Calculated properties

r2SCAN+rVV10//rev-vdW-DF2 run on reaction Rh(C2H4)2(acac)* → Rh(CH3C(O)CHC(CH2)O)(C2H4)2* + H* on Rh(111) precovered with 15.9 Zn per nm², 1.57 nm² cell, acac: acetylacetonate (remark: the same calculation in rev-vdW-DF2 missed its lab check on clean surfaces' barriers; the slab's lower magnetic state isn't used; it binds differently on the clean surface) finished: TS energy shift, covered minus clean surface, gas-referenced = 3.04 eV
DFT-r2SCAN run on amorphous In-Zn oxide (In:Zn = 1:2), Zn atom (with a share of the trapped electrons; neighbours O at 1.93 and 1.97 Å; nearest metal Zn at 2.47 Å; 1.83 Å from the defect) at an O vacancy (charge 0; the missing O was bonded to 5 Zn; nearest metals Zn at 1.7 Å, Zn at 1.8 Å, Zn at 2.0 Å, Zn at 2.1 Å and Zn at 2.5 Å) (remark: such values missed their lab check; a learned potential made the glass; it may ionize in a larger cell) finished: QCC C_Q for Zn-67 = 41.0 MHz, quadrupole asymmetry parameter η = 0.49
r2SCAN ΔSCF on r2SCAN+rVV10 geometries run on clean Al(111) surface, Al atom (in C2H6Al; bonded to 2 C, and to Al of the surface) of the adsorbed product of the step AlMe3 → AlMe2* + Me*, coverage 0.91 per nm² (remark: its lab check passed, but had no case like this; the product may have lower forms) finished: binding energy of the Al 2p3/2 photoemission line (zero at the Fermi level, calibrated using one measured line) = 72.51 eV, Al 2p3/2 CLS relative to the substrate component = -0.14 eV, Al 2p3/2 CLS in the initial-state approximation, relative to the substrate peak = -0.53 eV, relaxation contribution to the Al 2p3/2 chemical shift with respect to the substrate peak = 0.39 eV
HSE06 (partly with r2SCAN force constants) + T-matrix and Boltzmann transport run on wurtzite GaN (P63mc), Cu on Ga's site, neutral, 2 unpaired electrons, 1e20 defects/cm³, averaged over directions (remark: the same calculation in r2SCAN missed its lab check; leaves out scattering by the defect's spin or reorientation; rough, as its electronic state depends on the k-points) finished: lattice contribution to the thermal conductivity at 200 K = 149 W/m·K, lattice contribution to the thermal conductivity at 400 K = 87.3 W/m·K, lattice contribution to the thermal conductivity at 600 K = 63.9 W/m·K
HISS run on interstitial N near the interface of amorphous Al2O3 on amorphous InGaZnO4, 1.1 Å into the amorphous InGaZnO4 from interface 1, bonded to 1 Ga + 2 O at charge +3, bonded to 1 Al + 1 Ga + 1 O + 1 Zn at charge -1, Fermi level at the VBM of amorphous InGaZnO4, against N2 molecules (remark: one site in one model; not checked against measurements) finished: defect formation energy E_f for q = +2 = -2.05 eV, defect formation energy E_f for q = +1 = 0.26 eV, defect formation energy E_f for q = 0 = 2.97 eV, defect formation energy E_f for q = -1 = 6.03 eV
r2SCAN on r2SCAN+rVV10 geometries run on bare Si(111), with adatoms and rest atoms (2×2), surface Si atom (bonded to 2 Si, and to In of the adsorbate; 0.8 Å above the adsorbate-free surface's top heavy atom) beside reacted InMe3 (split into CH3In (on Si) and 2 × CH3 (on Si)), coverage 0.65 per nm² (remark: the real surface's full reconstruction is left out; other products may be lower) finished: initial-state Bader charge of Si (no core hole) = 0.01 e, final-state Bader charge of Si, including the core-hole charge = -0.62 e
r2SCAN+rVV10 run on hydroxylated m-HfO2(-111) surface (OH coverage: 2.3 nm⁻² terminal, 2.3 nm⁻² bridging), band of the bend of NH bonded to C and Hf (mixed with the symmetric Hf-O stretch of OH bonded to two Hf; skeletal bend at OH bonded to two Hf; the lower in wavenumber of 2 such; one mode per cell) at the reacting site after the step OH* + aniline → NHPh* + H2O, 1.3 nm² cell (remark: the product may have lower forms; less sure, as it couples to atoms that were held) finished: relative weight of the specified vibration in the band = 42 %
harmonic transition-state theory on RPBE//rev-vdW-DF2 run on reaction Ir(Me-amd)(CO)2* → Ir(Me-amd)(CO)* + CO* on Ir(111) precovered with 5.6 NH per nm², 1.61 nm² cell, Me-amd: N,N'-dimethylacetamidinate (remark: the layer has a lower arrangement that the search missed; the saddle has no imaginary mode on a rigid slab; the layer rearranges into a higher form than its reference, and a lower one may exist; the search may have missed a lower arrangement of the layer; may be too fast, as any rise to the separated fragments isn't counted) finished: log10 γ (reaction probability per gas-phase collision with the surface, no blocking by the layer, 300 °C) = -19.1
RPBE//r2SCAN+rVV10 run on β-Si3N4(0001) with 6.0 NH2 and 6.0 NH per nm², etch step (*N)2(*NH)GeF + HF(g) + H2O(g) → (*N)2GeF2···*NH2 + H2O(g) (HF adding across the Ge-N back bond (to *NH), with H2O as the proton's relay; Ge in place of the reacting Si atom), 1.50 nm² cell (remark: not checked against measurements; a proton is already shared or passed in the adsorbed state) finished: combined adsorption energy E_ads of both molecules in the pre-reaction complex (negative if favourable) = -0.61 eV
HSE06-D3(BJ)//r2SCAN+rVV10 run on unterminated a-InGaZnO4 slab, etch step Br2(g) → Br (on 1 In and 1 Zn) + Br (on 1 O) (Br2 breaking its Br-Br bond), 1.16 nm² cell (remark: not checked against measurements; one patch of a glass that a learned potential made) finished: pre-reaction adsorption energy (negative = favorable) = -1.39 eV
G0W0@ωB97X-D3(BJ)//ωB97X-D3(BJ) run on gaseous AlMe3(thf), name: trimethyl(tetrahydrofuran)aluminium finished: ionization energy of occupied level 1, counted from the highest, degenerate levels grouped = 9.1 eV
HSE06 on r2SCAN geometries run on amorphous Ga-Zn oxide (Ga:Zn = 1:1), Ga atom (bonded to 4 O; 3.54 Å from the defect) at an O vacancy holding one H (charge -1; as H on metal; the missing O was bonded to 2 Ga and 1 Zn; nearest metals Ga at 1.9 Å, Zn at 2.1 Å, Ga at 2.6 Å, Zn at 3.0 Å and Zn at 3.1 Å) (remark: such values missed their lab check; a learned potential made the glass; metals trap two of the electrons; the sign means little, as η is near 1) finished: C_Q(⁷¹Ga) = -13.0 MHz
HSE06 on r2SCAN geometries run on a-SiO2 with one OH per six Si and one extra Ag atom, charge 0, mean over cells' lowest sites (remark: not checked against measurements; the glass is a bond-switching model; the glass settled further in some cells) finished: insertion energy relative to an isolated Ag atom = 0.09 eV
DFT-r2SCAN run on vacancy on the Ga site near the interface of Si3N4 on both polar surfaces of Al0.25Ga0.75N, 3.2 Å into the Al0.25Ga0.75N from interface 1, the metal face, (0001), of Al0.25Ga0.75N against Si3N4, at a site bonded to 4 N (remark: one site in one model; the defect moves or rebonds away from this site; includes a wider rearrangement of the stack; a broken-symmetry spin state; the same calculation in HSE06 missed its lab check) finished: effective correlation energy U for defect charge q = +2 = -0.10 eV, effective correlation energy U for defect charge q = +1 = -0.58 eV
RPBE run on rock-salt ZrN (Fm-3m), Ni migration by the vacancy mechanism, path: the lowest for long-range travel, on Zr's site, paired with a vacancy of Zr (remark: a rival form or path lies close; not checked against measurements) finished: lowest principal value of the migration dipole tensor, P_saddle − ⟨P_ground⟩ with the ground state averaged over its orientations (positive when it dilates the lattice) = 2.4 eV, ΔP2 (ΔP1 ≤ ΔP2 ≤ ΔP3), principal values of the saddle-point elastic dipole minus the orientation-averaged ground-state dipole, positive = expansive = 5.7 eV, maximum eigenvalue of the elastic dipole difference P_saddle − ⟨Pgs⟩, with ⟨ ⟩ the average over orientations (positive = expansive) = 16.6 eV
DFT-PBEsol run on polar orthorhombic (Pca21) Hf0.5Zr0.5O2 with Ag on 6.25% of the cation sites and compensating vacancies on 4.69% of the O sites, stress-free, one quasi-random Hf15Zr15Ag2O61 cell, single domain, axis 1 the long one and 3 along the polarization as counted from fluorite (remark: not checked against measurements) finished: piezoelectric tensor component d31 = 3.1 pm/V, piezoelectric tensor component d32 = -4.1 pm/V, piezoelectric tensor component d15 = 5.0 pm/V, piezoelectric tensor component d24 = 16.0 pm/V
HSE06 on r2SCAN geometries run on amorphous In-Ga-Zn oxide (In:Ga:Zn = 4:1:1), In atom (bonded to 6 O at 2.08 to 2.29 Å), defect-free, quenched sample 5 (remark: such values missed their lab check, which had only other elements; a learned potential made the glass) finished: ¹¹⁵In quadrupolar coupling constant C_Q = -130 MHz
optB88-vdW//rev-vdW-DF2 run on Co(CO)3(NO)* → Co(CO)2(NO)* + CO* on the (110) face of CoAl, Al/Co-terminated, with 2.2 CH3CH(CH2)CH3 nm⁻² preadsorbed, 0.91 nm² cell (remark: the same calculation in rev-vdW-DF2 missed its lab check on clean surfaces' barriers; any barrier to entering the layer is left out; the saddle is mainly another motion than the bond's breaking) finished: transition-state energy relative to the gas-phase reactant = -2.96 eV
DFT-r2SCAN run on P-4m2 phase of Si3Ge with tellurium substituted for 1.04% of its silicon atoms (3.8×10²⁰ dopants per cm³), ordered alloy, periodic array of neutral dopants, site beside 2 Si and 2 Ge, at the undoped r2SCAN lattice, site symmetry mm2, no spin-orbit coupling (remark: not checked against measurements; another form is close in energy, and other methods may prefer it) finished: host-core-aligned shift of the valence band maximum (VBM) with doping = -0.044 eV, VBM spectral weight = 98 %, Te-projected weight of the valence-band edge = 1.1 %, doping-induced conduction band edge shift (aligned at the host cores) = -0.059 eV, remaining spectral weight at the bottom of the conduction band = 97 %, Te character at the bottom of the conduction band = 2.6 %
r2SCAN+rVV10 run on ordered Mg0.5Zn0.5Se (P-4m2), Au at an interstitial site (Au_i), an ordered alloy finished: nearest-neighbour distance dNN of Au (neighbour: Se), charge +1 = 2.40 Å, nearest-neighbour distance dNN of Au (neighbour: Mg), charge -1 = 2.70 Å
PBEsol on r2SCAN geometries run on NV (P-6m2), Ga at an interstitial site (Ga_i) (remark: not checked against measurements) finished: dissolution energy of Ga, referenced to bulk Ga = 10.74 eV
HSE06 + one-dimensional multiphonon theory run on 4H-CSi, C-Sc pair (C_i–Sc_Si), on the quasi-cubic site of Si, net spin 0 μB at charge +3 and 1 μB at charge +2 (remark: the same atoms are lower as another defect; one charge is never the lowest (negative U); an unsure charge correction; the repulsion is overstated; such values missed their lab check badly, and real capture can be far faster) finished: σp (direct multiphonon, 300 K, q = +2) = 1.1e-20 cm², σp (direct multiphonon, 150 K, q = +2) = 4.3e-22 cm², σp (direct multiphonon, 450 K, q = +2) = 4.7e-20 cm², direct multiphonon hole capture coefficient at 300 K for the defect in charge state +2 = 1e-13 cm³/s, apparent activation energy Eσ for hole capture at charge +2, from the cross-section near 300 K = 0.10 eV
PBE0-D3(BJ) on r2SCAN+rVV10 geometries run on BSG oxide with a 4:15 B-to-Si atomic ratio (simulation cell Si30B8O72), reaction B-O + H2 → B-H + H-O of one molecule with one B-O bond, at one 1.38 Å bond picked for a low product, with the attacked B bonded to 3 O, and the leaving O to 2 B at an angle of 130° to the bond (remark: the same calculation in r2SCAN+rVV10 missed its lab check on reaction energies; the glass is a bond-switching model) finished: net reaction energy E_rxn (reference: molecule in vacuum and empty glass matrix, negative values favorable) = 0.31 eV
a mean-field microkinetic model on r2SCAN+rVV10//rev-vdW-DF2 (worse than guessing on published processes) run on thermal ALD of Ti5Si3 on Si/Ti-terminated Ti5Si3(0001) from TiCl4, then SiH3N(CH3)2, doses: 10 Pa for 2 s then 100 Pa for 10 s, with 5 s purges (remark: this model missed its lab check; some by-products' volatility is assumed; no growth of Ti5Si3, with solid TiCl3 favoured; that may be false, as this functional puts deposition too far uphill) finished: net growth per cycle of silicon at a deposition temperature of 100 °C = 0.00 atoms/nm², net growth per cycle of titanium at a deposition temperature of 100 °C = 0.00 atoms/nm²
harmonic transition-state theory on RPBE//rev-vdW-DF2 run on elementary step H2O* → OH* + H* on the Si termination of tetragonal WSi2(112) at 14.5 nm⁻² O precoverage, 1.24 nm² cell (remark: the surface itself rearranges; the layer rearranges into a lower form than its reference; the layer rearranges into a higher form than its reference, and a lower one may exist; the layer has a lower arrangement that the search missed; may include a further rebuilding of the surface; only an estimate, as no saddle converged) finished: base-10 logarithm of the per-site reverse rate constant in s⁻¹ at 300 °C and unit coverages = -9.0
transition-state theory on HSE06-D3(BJ)//r2SCAN+rVV10 run on hydroxylated h-La2O3(0001) with 10.0 OH/nm², reaction O-Ta(NMe2)4* + H2O → O-Ta(NMe2)3(OH)* + HNMe2 (co-reactant's ligand exchange; following O-H* + Ta(NMe2)5 → O-Ta(NMe2)4* + HNMe2; the grafted Ta is bonded to one O of the surface), 1.20 nm² cell (remark: r2SCAN+rVV10 missed its lab check on barriers; a higher saddle may lie on the way; the barrier may be largely the molecule's release from another site) finished: log10 of the reaction rate per free site in s⁻¹ from the gas at 1 Torr and 100 °C = 0.7, log10 of the reaction rate per free site in s⁻¹ from the gas at 1 Torr and 200 °C = 1.0, log10 of the reaction rate per free site in s⁻¹ from the gas at 1 Torr and 300 °C = 1.2, log10 of the reaction rate per free site in s⁻¹ from the gas at 1 Torr and 400 °C = 1.4, lg(k/s⁻¹), adsorbed state → TS, at 100 °C = 0.9, lg(k/s⁻¹), adsorbed state → TS, at 200 °C = 3.5
RPBE//rev-vdW-DF2 run on reaction Al(N(CH3)2)2(iPr-amd)* → Al(N(CH3)2)(iPr-amd)* + N(CH3)2* on Al/Cu-terminated η2-CuAl(001) (axes b < c < a), iPr-amd: N,N'-diisopropylacetamidinate finished: activation energy from the adsorbed reactant = 0.46 eV, transition-state energy relative to the gas-phase reactant = 0.10 eV
HSE06 on r2SCAN geometries run on amorphous GaZnO_x (Ga/Zn = 1/2), O atom (bonded to 4 Zn; 3.28 Å from the defect) at an O vacancy holding one H (charge -1; as H on metal; the missing O was bonded to 1 Ga and 2 Zn; nearest metals Zn at 1.5 Å, Ga at 1.6 Å, Zn at 1.9 Å, Ga at 3.2 Å and Zn at 3.2 Å) (remark: such values missed their lab check; a learned potential made the glass; metals trap two of the electrons, and in HSE06 such forms are almost never as stable as charge +1) finished: ¹⁷O C_Q = 1.04 MHz
DFT-r2SCAN run on Si dangling bond back-bonded to two C and one O near the SiO2/3C-SiC(001) interface, 0.8 Å into the 3C-SiC from interface 1, total charge 0, reaction: Si• + H2O → Si-OH + H (remark: one path at one site in one model; the bonds that change differ from those named; not checked against measurements) finished: EIS relative to neutral DB + H2O(g) = -0.32 eV
r2SCAN with a full core hole run on amorphous In-Ga oxide (In:Ga = 1:2), O atom (neighbours Ga at 1.91 Å (which has 5 O), Ga at 2.00 Å (5 O), In at 2.10 Å (5 O)), defect-free, quenched sample 3, 1 eV broadening, energy scale calibrated to ZnO's measured peak (remark: such values missed their lab check; a learned potential made the glass) finished: rising-edge energy at 0.25 Mb in the O K-edge absorption spectrum = 531.77 eV, E_centroid (O K-edge XAS, 528–548 eV) = 538.79 eV, O K-edge XANES peak energy (peak 1 of 5) = 533.3 eV, position of the 2nd of 5 oxygen K-edge absorption peaks = 534.9 eV, energy of the 3rd of 5 peaks in the O K-edge XAS spectrum = 538.0 eV, O K-edge XAS peak position (4th of 5 peaks) = 540.8 eV
ωB97X-D3(BJ) run on gas-phase reaction CoCp2 + Si(OCH3)(OSiH3)3 → Co(CH3O)Cp + Si(OSiH3)3(cyclo[CHCHCHCHCH]), second reactant: a molecular model of a methoxy group; surface modeled: silica finished: new Co–O bond length in the first product = 1.77 Å, Mayer bond order (MBO) of the newly formed Co–O bond in the first product = 0.96, first product's Hirshfeld charge on cobalt = 0.37 e, length of the newly formed Si–C bond in the second product = 1.87 Å, Mayer bond index for the Si-C bond formed in the second product = 0.98, Hirshfeld (stockholder) charge on the reaction-centre Si of the second product = 0.56 e
HSE06 on r2SCAN geometries run on amorphous In-Ga oxide (In:Ga = 2:1), In atom (bonded to 6 O at 2.11 to 2.36 Å), defect-free, quenched sample 4 (remark: such values missed their lab check, which had only other elements; a learned potential made the glass) finished: ¹¹⁵In quadrupolar coupling constant C_Q = -111 MHz